ZrRhCuSi2 (100) surface [I-4m2], film thickness 3.7 Å
functional: HSE
electronic density of states near the Fermi level (within about 0.2 eV): 0.453 states/eV per atom

Ti2Ni2CuAl5 (100) surface [P4/mbm], film thickness 13.0 Å
functional: HSE12
electronic density of states near the Fermi level (within about 0.2 eV): 0.279 states/eV per atom

CaZrIr2 (110) surface [P4/mmm], film thickness 6.8 Å
functional: r²SCAN+SOC
electronic density of states near the Fermi level (within about 0.2 eV): 0.654 states/eV per atom

Fe3N2 (001) surface [Pnma], film thickness 22.0 Å
functional: r²SCAN
mean distance to the closest neighbouring atom: 2.001 angstrom
film thickness t from the outermost nuclear positions: 21.02 angstrom
separation of the closest pair of atoms: 1.864 angstrom